Within revTPSS, Na4Au2CS (space group Amm2) (remark: doubtful: it includes the strain energy of another functional's geometry) is found to have a formation energy of -0.10 eV/atom.

Sr3BPO3 (space group #194) was studied in PBEsol, where its formation energy equals -2.39 eV/atom.

MnCoTi2O6 (space group R3) was studied in SCAN (remark: doubtful: it includes the strain energy of another functional's geometry), where its formation energy equals -2.66 eV/atom.

Within PET-OMAD-S+D3(BJ) (machine-learned potential), Ga4Te2SeS (space group #156) is found to have a formation energy of -0.40 eV/atom.

TiSn3O8 (space group #21) was studied in PBEsol, where its formation energy equals -1.95 eV/atom.

Within PET-OMat-S (machine-learned potential), Mn2Fe5PtB4 (space group Pm) is found to have a formation energy of -0.25 eV/atom.

MgSn3O4 (space group #38) was studied in r2SCAN (remark: doubtful: the cells may differ in a second way, such as a distortion that only some of them made, so their differences needn't come from the stated change), where its formation energy equals -1.65 eV/atom.

BaSrRu2O6 (space group #44) was studied in revTPSS (remark: doubtful: it includes the strain energy of another functional's geometry), where its formation energy equals -1.76 eV/atom.

Within LDA, HfTa3Si4 (space group #6) is found to have a formation energy of -0.58 eV/atom.

Within rev-vdW-DF2, GeSb2Te4 (space group #160) is found to have a formation energy of -0.12 eV/atom. In experiments on GeSb2Te4 (phase not stated), the formation enthalpy is -92 kJ/mol, or -0.136 eV/atom.

MoWCo6 (space group P-6m2) was studied in PET-OMat-S (machine-learned potential), where its formation energy equals -0.08 eV/atom.

Within LDA, tetragonal SrHfO3 (space group #140) (remark: doubtful: it includes the strain energy of another functional's geometry) is found to have a formation energy of -3.71 eV/atom. In the lab, SrHfO3 (Pnma) shows a formation enthalpy of -3.6969 eV/atom (298 K).

Within PBE, Hf2SnSiO8 (space group #6) (remark: doubtful: it includes the strain energy of another functional's geometry) is found to have a formation energy of -2.70 eV/atom.

HfGeN2 (space group P4/mmm) was studied in PBEsol, where its formation energy equals -0.70 eV/atom.

Within PBE, CeFeRuP2 (space group #119) is found to have a formation energy of -0.98 eV/atom.

ordered Sc0.75Ga0.25N (space group #187) was studied in PET-MAD-S 1.6 (machine-learned potential), where its formation energy equals -1.64 eV/atom.

Within PBEsol, Pt3NiTi2Si2 (space group #6) (remark: doubtful: it includes the strain energy of another functional's geometry) is found to have a formation energy of -0.74 eV/atom.

YFeSi (space group #129) was studied in r2SCAN (remark: doubtful: it includes the strain energy of another functional's geometry), where its formation energy equals -0.51 eV/atom.

Within MACE-MPA-0 (machine-learned potential), Ni3Ag3Sn2 (space group P4mm) is found to have a formation energy of -0.03 eV/atom.

Within SCAN, ordered Ge0.5Si0.5O2 (space group #30) (remark: doubtful: it includes the strain energy of another functional's geometry) is found to have a formation energy of -2.35 eV/atom.

Within PET-OMat-S (machine-learned potential), In4PAsSb2 (space group #6) is found to have a formation energy of -0.15 eV/atom.

Within RPBE, Mn3Fe4Ni (space group #12) (remark: doubtful: it includes the strain energy of another functional's geometry) is found to have a formation energy of 0.13 eV/atom.

TiW2NbSi4 (space group #25) was studied in PBE (remark: doubtful: it includes the strain energy of another functional's geometry), where its formation energy equals -0.22 eV/atom.

InTaO4 (space group #115) was studied in MACE-MPA-0 (machine-learned potential), where its formation energy equals -2.38 eV/atom.